- hexagonal La₆Al₂Ge [P6̄2m]: DFT (r2SCAN) volume dependence of the magnetic moment, ∂ln m/∂ln V 1.42, bulk modulus 40.2 GPa
- tetragonal FeNiPt₆ [P4/mmm]: DFT (r2SCAN) volume dependence of the magnetic moment, ∂ln m/∂ln V 0.96, bulk modulus 244 GPa